| crystal | case | theory | remark | Hf 4f7/2 BE shift from the substrate signal [eV] |
|---|---|---|---|---|
| amorphous HfO2 with 6.7 F per nm² | surface Hf atom (bonded to 5 O and F, and to Cl of the adsorbate; 3.4 Å below the adsorbate-free surface's top heavy atom) beside reacted Si2Cl6 (split into Cl5FSi2 (with F from the slab, on Hf) and Cl (on Hf)), coverage 0.84 per nm² | HSE06 ΔSCF on r²SCAN+rVV10 geometries | its lab check passed, but had no case like this; one small patch, and a learned potential made the glass; the surface is metastable, as it has a lower form; other products may be lower; less sure for a transition metal in a compound | 0.72 |